{"formula": "Fe2NiIrPt", "sg": "Cm", "xc": "DFT-r2SCAN", "energy of formation [eV per atom]": -0.14}
{"formula": "Cs2PdSb2", "sg": "P4/mmm", "xc": "DFT-r2SCAN", "energy of formation [eV per atom]": -0.49}
{"formula": "rhombohedral BaSiF6", "sg": "R-3m, rhombohedral", "xc": "r2SCAN+rVV10", "energy of formation [eV per atom]": -3.89, "observed": "formation enthalpy = -2894 kJ/mol, or -3.749 eV/atom (298 K)"}
{"formula": "tetragonal CuBiOS", "sg": "P4/nmm, tetragonal", "xc": "DFT-HSE06", "energy of formation [eV per atom]": -0.70}